When gaseous CoF(CO)2 (name: dicarbonylfluorocobalt) is calculated with ωB97M-V//ωB97X-D3(BJ) (remark: not checked against measurements; spin-contaminated), the anion vertical detachment energy is 1.76 eV.

We ran CCSD(T)//ωB97X-D3(BJ) on gaseous ReO (name: rhenium monoxide) (remark: not checked against measurements) and found that its anion vertical detachment energy is 1.86 eV.

When gaseous RuF3(NH2) (name: amidotrifluororuthenium) is calculated with CCSD(T)//ωB97X-D3(BJ) (remark: not checked against measurements), the anion vertical detachment energy is 3.70 eV.

When gaseous BCl(AsH3) (name: (arsine)chloroboron) is calculated with B2GP-PLYP-D3(BJ)//ωB97X-D3(BJ) (remark: not checked against measurements), the anion VDE (rearranged anion structure) is 0.86 eV.

When gaseous TaCl2(OH) (name: dichloro(hydroxo)tantalum) is calculated with PBE0-D3(BJ)//ωB97X-D3(BJ) (remark: not checked against measurements), the anion vertical detachment energy is 1.35 eV.

We ran PBE0-D3(BJ)//ωB97X-D3(BJ) on gaseous ZrF4(NMe3) (name: tetrafluoro(trimethylamine)zirconium) (remark: not checked against measurements; the ion is at best metastable) and found that its anion vertical detachment energy is 0.88 eV.

When gaseous Fe(acac)2 (name: bis(acetylacetonato)iron) is calculated with PBE0-D3(BJ)//ωB97X-D3(BJ) (remark: not checked against measurements; not a one-electron transition, so may not be a spectrum's first strong band), the anion vertical detachment energy is 0.60 eV.

We ran PBE0-D3(BJ)//ωB97X-D3(BJ) on gaseous BCl(OEt) (name: chloro(ethoxo)boron) (remark: not checked against measurements; an electronic state is unsure) and found that its anion vertical detachment energy (anion consists of loosely bound fragments) is 4.16 eV.

When gaseous CoF2Cl (name: chlorodifluorocobalt) is calculated with CCSD(T)//ωB97X-D3(BJ) (remark: not checked against measurements; not a one-electron transition, so may not be a spectrum's first strong band), the anion vertical detachment energy is 4.67 eV.

When gaseous RuI(CO) (name: carbonyliodoruthenium) is calculated with B2GP-PLYP-D3(BJ)//ωB97X-D3(BJ) (remark: not checked against measurements; probably a little low, as the bonds to iodine come out too short), the anion vertical detachment energy is 2.97 eV.

When gaseous GaCl(NMe3) (name: chloro(trimethylamine)gallium) is calculated with ωB97M-V//ωB97X-D3(BJ) (remark: not checked against measurements; more diffuse functions might bind the anion more; the ion is at best metastable), the anion vertical detachment energy is 0.00 eV.

We ran r2SCAN-D4//ωB97X-D3(BJ) on gaseous Ni(OAc)2 (name: bis(acetato)nickel) (remark: not checked against measurements) and found that its anion vertical detachment energy is 1.90 eV.

We ran B2GP-PLYP-D3(BJ)//ωB97X-D3(BJ) on gaseous VCl3(SMe) (name: trichloro(methanethiolato)vanadium) (remark: not checked against measurements; spin-contaminated; an electronic state is unsure) and found that its anion vertical detachment energy is 4.41 eV.

We ran B2GP-PLYP-D3(BJ)//ωB97X-D3(BJ) on gaseous Rh(NH2)2 (name: diamidorhodium) (remark: not checked against measurements; a ground state's spin is unsure; spin-contaminated) and found that its anion vertical detachment energy is 1.60 eV.

We ran ωB97M-V//ωB97X-D3(BJ) on gaseous Sn(allyl)Cl3 (name: (allyl)trichlorotin) (remark: not checked against measurements; spin-contaminated; not a one-electron transition, so may not be a spectrum's first strong band) and found that its anion vertical detachment energy (anion consists of loosely bound fragments) is 4.57 eV.

When gaseous BrCl (name: bromine monochloride) is calculated with ωB97M-V//ωB97X-D3(BJ) (remark: not checked against measurements; spin-contaminated), the anion vertical detachment energy is 3.95 eV.

When gaseous SeEtCl (name: chloro(ethyl)selenium) is calculated with B2GP-PLYP-D3(BJ)//ωB97X-D3(BJ) (remark: not checked against measurements; spin-contaminated), the anion vertical detachment energy is 2.91 eV.

We ran B2GP-PLYP-D3(BJ)//ωB97X-D3(BJ) on gaseous OsCl4 (name: osmium tetrachloride) (remark: not checked against measurements) and found that its anion vertical detachment energy is 4.32 eV.

We ran r2SCAN-D4//ωB97X-D3(BJ) on gaseous ZrCl (name: zirconium monochloride) (remark: not checked against measurements) and found that its anion vertical detachment energy is 0.95 eV.

When gaseous Fe(PF3) (name: (trifluorophosphine)iron) is calculated with ωB97M-V//ωB97X-D3(BJ) (remark: not checked against measurements), the anion vertical detachment energy is 1.31 eV.

When gaseous SiF3(NHMe) (name: trifluoro(methylamino)silane) is calculated with PBE0-D3(BJ)//ωB97X-D3(BJ) (remark: not checked against measurements; the ion is at best metastable), the anion vertical detachment energy is 1.82 eV.

When gaseous Fe(CO)4(OH2) (name: aquatetracarbonyliron) is calculated with PBE0-D3(BJ)//ωB97X-D3(BJ) (remark: not checked against measurements), the anion vertical detachment energy (anion consists of loosely bound fragments) is 3.16 eV.

We ran r2SCAN-D4//ωB97X-D3(BJ) on gaseous Co(O)H2 (name: dihydridooxocobalt) (remark: not checked against measurements; the double hybrid and the other functionals disagree; a ground state's spin is unsure) and found that its anion vertical detachment energy is 2.15 eV.

We ran B2GP-PLYP-D3(BJ)//ωB97X-D3(BJ) on gaseous IrOI2 (name: diiodooxoiridium) (remark: not checked against measurements; spin-contaminated; probably a little low, as the bonds to iodine come out too short) and found that its anion vertical detachment energy is 3.12 eV.

When gaseous ZrMe2 (name: dimethylzirconium) is calculated with r2SCAN-D4//ωB97X-D3(BJ) (remark: not checked against measurements), the anion vertical detachment energy is 0.58 eV.

When gaseous PbOCl2 (name: dichlorooxolead) is calculated with r2SCAN-D4//ωB97X-D3(BJ) (remark: not checked against measurements; not a one-electron transition, so may not be a spectrum's first strong band), the anion vertical detachment energy is 4.43 eV.

We ran CCSD(T)//ωB97X-D3(BJ) on gaseous ZrCl(NH2) (name: amidochlorozirconium) (remark: not checked against measurements) and found that its anion vertical detachment energy is 1.16 eV.

We ran PBE0-D3(BJ)//ωB97X-D3(BJ) on gaseous ZrF4(OMe2) (name: (dimethyl ether)tetrafluorozirconium) (remark: not checked against measurements; the ion is at best metastable) and found that its anion vertical detachment energy is 1.12 eV.

We ran B2GP-PLYP-D3(BJ)//ωB97X-D3(BJ) on gaseous Ru(allyl)2 (name: bis(allyl)ruthenium) (remark: not checked against measurements) and found that its anion vertical detachment energy is 1.50 eV.

We ran r2SCAN-D4//ωB97X-D3(BJ) on gaseous ZnEt2(NCMe) (name: (acetonitrile)diethylzinc) (remark: not checked against measurements; the ion is at best metastable) and found that its anion vertical detachment energy is 1.52 eV.

We ran B2GP-PLYP-D3(BJ)//ωB97X-D3(BJ) on gaseous CH2NH2 (name: aminomethyl radical) (remark: not checked against measurements; the ion is at best metastable) and found that its anion vertical detachment energy is 0.25 eV.

We ran ωB97M-V//ωB97X-D3(BJ) on gaseous TaCl(OEt) (name: chloro(ethoxo)tantalum) (remark: not checked against measurements; a ground state's spin is unsure) and found that its anion vertical detachment energy is 1.26 eV.